DFT results

[r2SCANh] PtCs2IBr3 (Amm2), tellurium-for-iodine substitution, substituted fraction x = 1/4 (remark: doubtful): calculated largest spacing between adjacent energy levels near the Fermi level = 1.103 eV
[EAM (force field)] L12 PdAu3 (Pm-3m): V/N = 16.4 A^3/atom
[PBE+D3(BJ)] CdZnS2 (R3m), (11-20) surface, 6.0 Å film: surface energy γ = 0.65 J m⁻²
[r2SCAN+D3(BJ)] Sn2SSe3 (Pc), two-dimensional crystal, 1 layer thick: directional harmonic mean hole mass ⟨1/m_h*⟩⁻¹ = 0.435 m_0
[DFT (PBE)] TiWHf2C4 (C2/m): calculated band gap = 0.00 eV
[rVV10] hafnium nitride (HfN) (P6_3/mmc), (10-10) surface plane, t_film = 8.2 Å: DOS within ~0.2 eV of E_F = 0.355 states/eV per atom
[HSE06@PBE] antifluorite Li2S (Fm-3m), neutral S vacancy, 48-atom cell: calculated largest spacing between adjacent energy levels near the Fermi level = 2.387 eV, calculated energy separation between the highest filled and lowest empty states = 1.827 eV
[DFT (PBEsol)] PdNi (R-3m): V/N = 12.7 A^3/atom
[DFT (PBEsol)] Ge3SnSi2N8 (Pm): energy relative to the composition-weighted average of Ge3Si3N8 and Ge3Sn3N8 in their Pm forms = 43.63 meV atom⁻¹
[DFT (PBEsol)] Si2GeSn (R3m), As substituting for Sn, 1 in 7: length of lattice vector a = 4.043 Å, cell length c = 19.96 Å, average nearest-neighbor distance at the 4-coordinate dopant site = 2.457 Å, volume change per atom = -1.751 %
[DFT (PBEsol)] Fe5Mn (C2/m), (100) surface plane, t_film = 10.2 Å: average nearest-neighbor distance = 2.351 Å, geometric slab thickness excluding atomic radii = 8.899 Å, closest atom–atom distance = 2.292 Å
[r2SCAN meta-GGA] Ni2YSi2 (I4/mmm): DOS within ~0.2 eV of E_F = 0.592 states/eV per atom